Calculations on Ta(NtBu)(NEt2)3 adsorbed on amorphous InGaZnO4 with 6.9 OH per nm² (non-dissociative adsorption, θ = 0.43 nm⁻²) with r²SCAN+rVV10 (remark: one small patch, and a learned potential made the glass; the surface is metastable, as it has a lower form; a bond of the surface opens) yield an adsorbate charge state from Bader charge analysis (net charge, electron gain negative) of 0.18 e and a VL shift upon adsorption of -0.25 eV.
Calculations on CCHC(O)CHC adsorbed on Rh(211) with rev-vdW-DF2 yield a sum of net atomic Bader charges over the adsorbate of -0.84 e, a ΔΦ_ads at an area of 1.07 nm² per adsorbate of 0.48 eV and a highest-frequency harmonic mode of the adsorbate of 2990 cm^-1.
With rev-vdW-DF2, we obtain for CH3CH(CH3)NH adsorbed on Si-terminated CoSi2(111) a sum of net atomic Bader charges over the adsorbate of -0.61 e, a ΔΦ_ads at an area of 1.12 nm² per adsorbate of -0.73 eV and a highest-frequency harmonic mode of the adsorbate of 3301 cm^-1.
With r²SCAN+rVV10, we obtain for Hf(MeCp)2Me(OMe) adsorbed on amorphous SiO2 with 4.1 Si-CH3 per nm² (non-dissociative adsorption, θ = 0.69 nm⁻²) (remark: one small patch, and a learned potential made the glass) an adsorbate charge state from Bader charge analysis (net charge, electron gain negative) of 0.01 e and a VL shift upon adsorption of 0.36 eV.
Calculations on Al/Sc-terminated Al3Sc(111) with adsorbed cyclo-CH2CH2CHCHCH with rev-vdW-DF2 yield a sum of net atomic Bader charges over the adsorbate of -0.69 e, a ΔΦ_ads at an area of 1.16 nm² per adsorbate of -0.50 eV and a highest-frequency harmonic mode of the adsorbate of 3108 cm^-1.
Calculations on Al(CH3CH(CH2)CH3)3 adsorbed on Al/Co-terminated CoAl(110) precovered with 3.8 CO per nm² (simulation cell of 1.6 nm² in the surface plane) with rev-vdW-DF2 (remark: an adsorbed state may be short-lived; it may split as it lands) yield a sum of net atomic Bader charges over the adsorbate of 0.08 e, a change in work function due to adsorption of -0.65 eV and a highest-frequency harmonic mode of the adsorbate of 3037 cm^-1.
Calculations on adsorbed CH2CH(CH2)O on Ir(211) with rev-vdW-DF2 yield a sum of net atomic Bader charges over the adsorbate of -0.56 e, a ΔΦ_ads at an area of 1.09 nm² per adsorbate of -0.29 eV and a highest-frequency harmonic mode of the adsorbate of 3000 cm^-1.
Calculations on the Si-terminated C49-TiSi2(021) slab (cell edges a < c < b) with adsorbed SiH2OCH(CH3)2 with rev-vdW-DF2 yield a sum of net atomic Bader charges over the adsorbate of -0.07 e, a ΔΦ_ads at an area of 1.36 nm² per adsorbate of -0.32 eV and a highest-frequency harmonic mode of the adsorbate of 3021 cm^-1.
With rev-vdW-DF2, we obtain for BC adsorbed on Al/Rh-terminated RhAl(110) a sum of net atomic Bader charges over the adsorbate of -1.43 e, a ΔΦ_ads at an area of 1.01 nm² per adsorbate of 0.14 eV and a highest-frequency harmonic mode of the adsorbate of 1274 cm^-1.
Calculations on SiH(NMe2)3 adsorbed on Si(110), with one H on each top Si atom (non-dissociative adsorption, θ = 0.80 nm⁻²) with r²SCAN+rVV10 yield an adsorbate charge state from Bader charge analysis (net charge, electron gain negative) of 0.00 e and a VL shift upon adsorption of -0.31 eV.
With r²SCAN+rVV10, we obtain for B(OiPr)3 adsorbed on hydroxylated α-Al2O3(0001), with 15.3 bridging OH per nm² (non-dissociative adsorption, θ = 0.73 nm⁻²) an adsorbate charge state from Bader charge analysis (net charge, electron gain negative) of 0.00 e and a VL shift upon adsorption of -0.12 eV.
Calculations on CH2CHC adspecies on the Si termination of TaSi2(10-12) with rev-vdW-DF2 (remark: the surface itself rearranges) yield a sum of net atomic Bader charges over the adsorbate of -1.84 e, a ΔΦ_ads at an area of 1.53 nm² per adsorbate of -0.32 eV and a highest-frequency harmonic mode of the adsorbate of 3027 cm^-1.